Computed values

r²SCAN on r²SCAN+rVV10 geometries predicts that a surface Cu atom (bonded to 8 Cu, and to Cl of the adsorbate; 0.1 Å above the adsorbate-free surface's top heavy atom) beside intact adsorbed MoO2Cl2 on bare Cu(100) (coverage 0.99 per nm²) (remark: at best metastable, as a reacted form is lower) has a ground-state QTAIM charge of Cu of 0.15 e and a q_Bader(Cu) with the core hole (hole charge included) of 0.64 e.